DFT results

- NH2-terminated α-cristobalite SiO2(101) at 4.9 NH2 nm⁻², etch step (*O)3Si(OH) + H2O(g) → (*O)2Si(OH)2 + *OH (H2O breaking the Si-O back bond), 1.63 nm² surface cell: r2SCAN+rVV10 (remark: the surface is metastable, as it has a lower form) change in the cell's outward dipole (with the products adsorbed, from the surface before the step) -0.03 e Å